First-principles data

Calculations on a complex of a Sr dopant on a Hf site and a W dopant on a Hf site in ordered Hf0.5Zr0.5O2 in Pc, monoclinic (ordered alloy) with HSE06 hybrid DFT (remark: some electrons of Sr_Hf–W_Hf(-6) may be the host's own; Sr_Hf–W_Hf(-6) may not be converged; shallow levels aren't counted) yield a lowest stable q of -6 e.